{"compound": "orthorhombic Ba2OsO5", "space_group": "Pnma", "system": "spin polarisation off", "method": "DFT (r2SCAN)", "ΔE_f [eV/atom]": -2.2}
{"compound": "La2ZnGeC6", "space_group": "P-6m2", "method": "DFT-PBEsol", "ΔE_f [eV/atom]": -0.3}
{"compound": "tetragonal In4S5", "space_group": "I4/m", "method": "DFT (r2SCAN)", "ΔE_f [eV/atom]": -0.6}
{"compound": "LiHf4Te8", "space_group": "C2/m", "method": "r2SCAN+rVV10", "ΔE_f [eV/atom]": -1.0}
{"compound": "monoclinic Ni17O4(AsO6)2(AsO4)4", "space_group": "P2/m", "method": "r2SCAN+U", "ΔE_f [eV/atom]": -1.4}
{"compound": "tetragonal BaPd2Ge2", "space_group": "I4/mmm", "method": "DFT (r2SCAN)", "ΔE_f [eV/atom]": -0.7}
{"compound": "monoclinic Ti2PoO6", "space_group": "C2/c", "method": "r2SCANh", "ΔE_f [eV/atom]": -2.6}
{"compound": "tetragonal ordered In0.2Al0.8Sb", "space_group": "I-4", "method": "r2SCAN+rVV10", "ΔE_f [eV/atom]": -0.2}
{"compound": "tetragonal Ca2LuSnN", "space_group": "P4/mmm", "method": "r2SCAN+rVV10", "ΔE_f [eV/atom]": -1.2}
{"compound": "rhombohedral Zn3Al3N5", "space_group": "R3m", "method": "hybrid DFT (HSE06)", "ΔE_f [eV/atom]": -0.7}
{"compound": "orthorhombic Ra2CuO3", "space_group": "Cmcm", "method": "r2SCAN+U", "ΔE_f [eV/atom]": -2.0}
{"compound": "monoclinic TiW3O8", "space_group": "Pm", "method": "r2SCAN+U", "ΔE_f [eV/atom]": -2.2}
{"compound": "tetragonal Zr4Zn", "space_group": "I4/mmm", "method": "DFT (r2SCAN)", "ΔE_f [eV/atom]": -0.1}
{"compound": "monoclinic Ag4Pd4Au2Po4Te7", "space_group": "C2/m", "method": "DFT (r2SCAN)", "ΔE_f [eV/atom]": -0.1}
{"compound": "CAsOF7", "space_group": "P21/m", "method": "rev-vdW-DF2", "ΔE_f [eV/atom]": -1.9}
{"compound": "monoclinic Li4Si2H", "space_group": "C2/m", "method": "DFT (r2SCAN)", "ΔE_f [eV/atom]": -0.3}
{"compound": "hexagonal K3LiTe", "space_group": "P-6m2", "method": "DFT (r2SCAN)", "ΔE_f [eV/atom]": -0.7}
{"compound": "orthorhombic Ba2Au3Ga5", "space_group": "Ibam", "method": "DFT (r2SCAN)", "ΔE_f [eV/atom]": -0.6}
{"compound": "rhombohedral Pd3S", "space_group": "R32", "method": "DFT (r2SCAN)", "ΔE_f [eV/atom]": -0.1}
{"compound": "LuCuO3", "space_group": "P-1", "method": "r2SCAN+U+rVV10", "ΔE_f [eV/atom]": -2.3}
{"compound": "In3GaSe3", "space_group": "Pnnm", "method": "DFT (r2SCAN)", "ΔE_f [eV/atom]": -0.5}
{"compound": "orthorhombic InGaAlSb3", "space_group": "Imm2", "method": "r2SCAN+rVV10", "ΔE_f [eV/atom]": -0.2}
{"compound": "Zr3Ti2AlSi2N", "space_group": "Cmcm", "method": "DFT (r2SCAN)", "ΔE_f [eV/atom]": -1.1}
{"compound": "rhombohedral YBiTe3", "space_group": "R-3m", "method": "r2SCAN+rVV10", "ΔE_f [eV/atom]": -0.9}
{"compound": "orthorhombic FeCoGe4", "space_group": "Cmmm", "method": "DFT (r2SCAN)", "ΔE_f [eV/atom]": 0.1}
{"compound": "orthorhombic Sr2CdSb2", "space_group": "Cmc2_1", "method": "r2SCAN+rVV10", "ΔE_f [eV/atom]": -1.0}
{"compound": "rhombohedral Cu4Re6Te3S8", "space_group": "R-3c", "method": "DFT (r2SCAN)", "ΔE_f [eV/atom]": -0.4}
{"compound": "rhombohedral SnP", "space_group": "R3m", "method": "DFT (r2SCAN)", "ΔE_f [eV/atom]": 0.0}
{"compound": "orthorhombic NbGe2", "space_group": "Pnma", "lab value": "NbGe2 (P6222): formation enthalpy -20.8 kcal/mol (298 K)", "method": "DFT (r2SCAN)", "ΔE_f [eV/atom]": -0.3}
{"compound": "orthorhombic Zr5Pb2Te", "space_group": "Cmcm", "method": "r2SCAN+rVV10", "ΔE_f [eV/atom]": -0.5}
{"compound": "tetragonal LiGaAs4", "space_group": "P4_1", "method": "r2SCANh", "ΔE_f [eV/atom]": -0.3}
{"compound": "monoclinic CaAgI3", "space_group": "C2/m", "method": "DFT (r2SCAN)", "ΔE_f [eV/atom]": -1.2}